{"formula": "Re4Fe2PtNi3", "sg": "P4mm, No. 99", "xc": "vdW-DF-cx", "electronic DOS in a window of about ±0.2 eV centered on the Fermi energy [states/eV per atom]": 1.032, "spin polarisation near the Fermi level [%]": 8.97, "maximum local spin moment [μB]": 1.948}
{"formula": "C11H12FIN4O3", "sg": "P1, No. 1", "case": "at 0.5 GPa", "xc": "HSE06+D3(BJ)", "calculated electronic band gap [eV]": 3.8}
{"formula": "PdAgZnAl", "sg": "P-43m, No. 215", "xc": "AM05", "remark": "doubtful: it includes the strain energy of another functional's geometry", "ΔEf [eV/atom]": -0.4}
{"formula": "BaSr2MgSb2O", "sg": "I4mm", "xc": "TASK", "conduction-band effective mass [m_0]": 0.42}
{"formula": "ordered Ta0.75Nb0.25C", "sg": "Fmm2, No. 42", "xc": "r²SCAN", "density ρ [g/cm³]": 12.31, "average nearest-neighbor distance ⟨dNN⟩ [Å]": 2.265, "lattice constant a [Å]": 5.724, "b-axis length [Å]": 6.099, "unit-cell edge length c [Å]": 10.56, "mean bond length between the Ta site and its 6 nearest neighbours [Å]": 2.267}
{"formula": "chalcopyrite CuBSe2", "sg": "I-42d, No. 122", "case": "(100) biaxial strain, ε = +1%", "xc": "DFT-LDA", "median optical transition energy E_med [eV]": 4.511, "strain energy [meV atom⁻¹]": 1.483, "mean in-plane stress σ∥ (positive = tensile) [GPa]": 1.528}
{"formula": "Li2MgBeN2", "sg": "R3m, No. 160", "xc": "GGA-PBEsol", "conduction-band effective mass [m_0]": 0.38}
{"formula": "NaRhF6", "sg": "R-3, No. 148", "case": "(0001) biaxial strain, ε = +1%", "xc": "r²SCAN", "electronic DOS in a window of about ±0.2 eV centered on the Fermi energy [states/eV per atom]": 0.691, "spin polarisation near the Fermi level [%]": -100, "maximum local spin moment [μB]": 1.232, "mean in-plane stress σ∥ (positive = tensile) [GPa]": 0.191}
{"formula": "NbAu2", "sg": "P6/mmm, No. 191", "case": "(0001) biaxial strain, ε = +3%", "xc": "rMS-RPBEl", "calculated electronic band gap [eV]": 0.0}
{"formula": "Co5B2", "sg": "C2/c, No. 15", "xc": "SevenNet-l3i5 (machine-learned potential)", "ΔEf [eV/atom]": -0.2}
{"formula": "Ag2O", "sg": "R-3m, No. 166", "case": "(0001) biaxial strain, ε = +1.2%", "xc": "SOGGA11", "electronic DOS in a window of about ±0.2 eV centered on the Fermi energy [states/eV per atom]": 0.688, "strain energy [meV atom⁻¹]": 0.233, "mean in-plane stress σ∥ (positive = tensile) [GPa]": 0.760}
{"formula": "C6H2F4O2", "sg": "P21/c, No. 14", "case": "at 1.5 GPa", "xc": "r2SCANh", "calculated electronic band gap [eV]": 4.1}